DFT results

According to optB88-vdW//r²SCAN+rVV10, the reaction [C4H7O]* + Ru(chd)(CO)3 → [C4H7O]Ru(chd)(CO)2* + CO (Ru(chd)(CO)3 = tricarbonyl(1,3-cyclohexadiene)ruthenium) at a full inhibitor layer of butanal (bound by butanal → C4H7O* + ½ H2; 5.6 per nm²) on bare TiN(100) slab (surface cell area 1.78 nm²) (remark: not checked against measurements; from a constrained structure, not a true saddle) has an apparent activation energy relative to the separated reactants of 4.06 eV. At the RPBE//rev-vdW-DF2 level, dissociation of adsorbed AlCl4 into AlCl3* and Cl* on Al-terminated θ-CuAl2(001) (remark: this method puts whole depositions too far uphill) shows a reaction energy for separately adsorbed reactants and products of -0.23 eV. According to DFT (LDA), AlN (wurtzite), In content 16.7% of cation sites (single-domain (0001) epitaxial film, -1% biaxial strain, alloy modeled by one Al40In8N48 SQS) (remark: not checked against measurements) has a piezoelectric coefficient e33 of 1.29 C m⁻², a piezoelectric coefficient e31 of -0.70 C m⁻², a piezoelectric coefficient e15 of -0.46 C m⁻² and an effective e31 of a clamped film of -1.08 C m⁻². According to CCSD(T)//ωB97X-D3(BJ), the gas-phase dissociation SnH3(NMe2) → SnH3 + NMe2 (remark: not checked against measurements) has a bond strength (BDE, 0 K) of 2.63 eV. According to HSE06-D3(BJ)//r²SCAN+rVV10, the reaction SnH2* → Sn* + H2(g) (elimination from an adsorbed fragment; the group's H leaves with one of its own H atoms) bridging neighbouring atoms of two dimers in one row (Si and Si) on otherwise hydrogen-covered, 2×1-reconstructed (001) surface of silicon (cell area 2.36 nm²) (remark: not checked against measurements) has a barrier height ΔE‡ of 1.69 eV and a reverse activation energy relative to the adsorbed products of 1.19 eV. At the DD-PBE0 on HSE06 geometries level, a H interstitial in HfSiO4 [I4_1/amd, #141] (charge 0, spin 1/2, about C2 symmetry, nucleus: H with 2 Si at 1.91 Å and 4 O at 1.92 to 2.04 Å, part of the defect and with the most spin) (remark: this charge is never the stable one) shows an isotropic component of the ¹H hyperfine tensor of 1245 MHz, a ¹H dipolar hyperfine coupling T (A∥ = a_iso + 2T) of -6.02 MHz and a Voronoi spin population of the atom of 0.597 electrons. At the HSE06 on r²SCAN+rVV10 geometries level, a free-standing Hf0.5Zr0.5O2 slab (parent phase: monoclinic P21/c, orientation: (001), cation layers: 8) (hafnium planes alternating with zirconium planes, each surface having 2 oxygen atom(s) per 27 Å² cell replaced with 2 fluorine atoms apiece) (remark: not checked against measurements; the k-mesh can miss a band edge) shows an ionization energy of the surface with the higher vacuum level of 10.37 eV, an ionization energy (IE) on the side with the lower vacuum energy of 10.26 eV, an electron affinity χ on the side with the higher vacuum level of 4.93 eV, an E_EA on the low-vacuum-level side of the slab of 4.83 eV and a calculated E_g (counting any surface states) of 5.4 eV. At the r²SCAN+rVV10 level, a freestanding ZrO2 membrane with (001) faces and 6 cation layers, derived from the polar oIII polymorph (Pca2_1) (polar axis along c, 1×2 cell, F⁻ adsorption on the positive face and F-for-O substitution on the negative face, 1 of each per 53 Å² cell) (remark: not checked against measurements; the k-mesh can miss a band edge) shows an ionization potential of the positively poled surface of 8.17 eV, an IE of the P⁻ face of 7.71 eV, a depth of the conduction band minimum below the vacuum level of the positive polar face of 4.13 eV, an EA (negative polar face) of 3.68 eV and a calculated E_g (counting any surface states) of 4.0 eV. According to LAK on r²SCAN geometries, an In atom (neighbours O at 2.11, 2.15, 2.17, 2.19 and 2.20 Å; H at 2.39 Å; nearest metal In at 3.28 Å; 2.39 Å from the defect) at interstitial H (charge 0; as H on metal; nearest metals Zn at 1.7 Å, In at 2.4 Å, Zn at 2.8 Å, In at 2.9 Å and Zn at 3.1 Å) in amorphous In-Zn mixed oxide with a molar In-to-Zn ratio of 1:2 (remark: a learned potential made the glass; the structure isn't a minimum in HSE06; this form is never the stable one in HSE06) has a s-orbital spin population in the atom's PAW sphere of -0.003 electrons, a p component of the local spin magnetization in the PAW sphere of 0.000 electrons and a local d spin magnetization in the PAW sphere of 0.005 electrons. At the LAK on r²SCAN geometries level, an In atom (bonded to 6 O; 3.03 Å from the defect) at interstitial H (charge +1; as a hydroxyl; nearest metals Zn at 2.3 Å, Ga at 2.4 Å, Zn at 2.9 Å, Zn at 3.0 Å and In at 3.0 Å) in amorphous In-Ga-Zn-O (In:Ga:Zn = 2:1:1) (remark: such values missed their lab check, which had only other elements; a learned potential made the glass; the structure isn't a minimum in HSE06) shows a ¹¹⁵In nuclear quadrupole coupling constant (C_Q) of 146 MHz. At the LAK on r²SCAN geometries level, a Zn atom (bonded to 4 O at 1.86 to 2.34 Å) in a-InGaZnO4 cooled at a rate of 270 × 10¹² K/s (pristine structure from quench run 8) (remark: such values missed their lab check; a learned potential made the glass) shows a QCC C_Q for Zn-67 of 43.9 MHz. At the r²SCAN+rVV10//rev-vdW-DF2 level, Ru(acac)(CO)* on the Ru(10-11) surface (acac: acetylacetonate) (remark: the same calculation in rev-vdW-DF2 missed its lab check) shows a formation energy (reference phases: Ru(s), CH4(g), H2O(g), H2(g)) of 4.97 eV.